Ag2AlBO4 in I-4, Pb substituting for Al, 1 in 4 by DD-RSH-CAM (remark: doubtful) -> computed widest gap near the Fermi level 1.597 eV
Ni3Si in Pm-3m, (311) surface, 5.2 Å film by DFT-r2SCAN -> mean distance to the nearest neighbour 2.305 Å, distance between the film's outermost nuclei 4.038 Å, shortest distance between two atoms 2.270 Å
InAuCo(11-20) surface in P3m1, no. 156, 4.4 Å slab by PBEsol+SOC -> work function 4.5 eV
YTlSSe in P63mc, (11-20) surface, 6.0 Å film by DFT-r2SCAN -> electron affinity 2.6 eV